First-principles data

Within vdW-DF, ScAlAs2 in R-3m is found to have a density of states within about 0.4 eV of the Fermi level of 0.192 states/eV per atom.

Within LDA, a sheet of InGaTeSe (remark: doubtful) is found to have an electron affinity of 4.53 eV.

P incorporated on the Si sublattice (PSi) (site 6 of 14) in monoclinic GeSi7 in Pm, #6 (7.14% P substitution) was studied in PBEsol, where its lattice constant a equals 7.750 Å, its lattice constant b equals 3.875 Å, its lattice constant c equals 10.73 Å, its mean distance from the doped site to its 4 nearest neighbours equals 2.321 Å and its change in volume per atom equals -1.536 %.

Within LDA, the (010) surface of orthorhombic platinum monosilicide in Pnma, #62 (d_slab = 3.6 Å) is found to have a mean distance to the nearest neighbour of 2.419 Å, a distance between the film's outermost nuclei of 2.640 Å and a shortest distance between two atoms of 2.419 Å.

Within LDA, Pb incorporated on the Ga sublattice (PbGa) in rhombohedral GaAlAsBi in R3m, #160 (1 of 7 replaced) is found to have a density of states within about 0.4 eV of the Fermi level of 0.143 states/eV per atom.

The (11-20) surface of trigonal TaNbCN in P3m1, #156 (d_slab = 9.0 Å) was studied in LDA (remark: doubtful: it includes the strain energy of another functional's geometry), where its surface energy equals 3.63 J/m².

Within rVV10, a sheet of SnBiSbTe4 in R3m (2 layers) is found to have a hole mass (harmonic mean over directions) of 0.462 m_e.

The (0001) surface of β-trisilicon tetranitride in P6_3/m, #176 (d_slab = 5.9 Å) was studied in HSE06@PBE, where its calculated band gap equals 3.64 eV. Experiment gives bulk Si3N4 (amorphous) a band gap of 5.0 eV (298 K).